First-principles data

compound	space group	system	method	remark	VBM depth below vacuum [eV]
ordered In₀.₅Ga₀.₅S	P6₃mc	2D slab, 1 layer	r²SCAN+D3(BJ)	doubtful	6.87
ordered Cd₀.₅Zn₀.₅S	P3m1	(112̄0) slab, 5.9 Å film	DFT (r2SCAN)	-	6.33